Computed values

HSE predicts that the Co_{Bi} defect in rhombohedral dibismuth triselenide in R-3m, no. 166 (1 in 14) (remark: doubtful: it includes the strain energy of another functional's geometry) has an energy of substitution of 1.17 eV.
vdW-DF-C09 gives Zn substituting for Fe (site 1 of 2) in FeCl3 in P1 (1 in 8) (remark: doubtful: it includes the strain energy of another functional's geometry) an energy of substitution of 0.27 eV.
GGA-PBEsol predicts that the Bi_{Sb} defect in trigonal Pd6SiSb2 in P31m, no. 157 (1 in 12) has an energy of substitution of 0.56 eV.
HSE gives the H_{O} defect (site 7 of 9) in delta-strontium metasilicate (1 in 18) (remark: doubtful: it includes the strain energy of another functional's geometry) an energy of substitution of 7.25 eV.
vdW-DF predicts that the Lu_{Sc} defect in cubic Laves phase ScIr2 (1 in 8) (remark: doubtful: it includes the strain energy of another functional's geometry) has an energy of substitution of -0.41 eV.
r²SCAN+SOC gives the Zn_{Si} defect (next to 6 Ni and 2 Si) in monoclinic PtNi3Si4 in P21/m, no. 11 (1 in 16) (remark: doubtful: it includes the strain energy of another functional's geometry) an energy of substitution of 0.29 eV.
SevenNet-0 (machine-learned potential) predicts that Mn substituting for In in rock-salt InAs in Fm-3m (1 in 16) has an energy of substitution of -0.48 eV.
r²SCAN gives the Sb_{W} defect in trigonal WMoSe2Te2 in P-3m1, no. 164 (1 in 6) (remark: doubtful: it includes the strain energy of another functional's geometry) an energy of substitution of 3.21 eV.
AM05 gives Sr substituting for Ba in BaTaSe3 in P63/mmc (1 in 6) (remark: doubtful: it includes the strain energy of another functional's geometry) an energy of substitution of 0.63 eV.
PET-OMat-S (machine-learned potential) gives the Te_{As} defect in tetragonal B4P2AsSb in P-4m2, no. 115 (1 in 8) an energy of substitution of 1.84 eV.
r²SCAN predicts that the N_{P} defect (site 1 of 2) in hexagonal Sc4P3Te in P63/mmc, no. 194 (1 in 18) has an energy of substitution of 0.85 eV.
GGA-PBEsol predicts that the As_{Ga} defect in Ta2GaC MAX phase (1 in 8) (remark: doubtful) has an energy of substitution of 0.41 eV.
r²SCAN predicts that the Ca_{Mg} defect in cubic magnesium fluorotitanate in Fm-3m, no. 225 (1 in 8) has an energy of substitution of -1.00 eV.
r²SCAN+SOC predicts that the Cl_{P} defect in gallium monophosphide (1 in 16) (remark: doubtful: it includes the strain energy of another functional's geometry) has an energy of substitution of 2.44 eV.
r²SCAN+SOC predicts that the Sn_{Cu} defect in copper (1 in 27) (remark: doubtful: it includes the strain energy of another functional's geometry) has an energy of substitution of 0.55 eV.
MACE-MPA-0 (machine-learned potential) gives the Sb_{As} defect (site 2 of 2) in monoclinic Sc5As4Se in C2/m, no. 12 (1 in 12) an energy of substitution of 1.23 eV.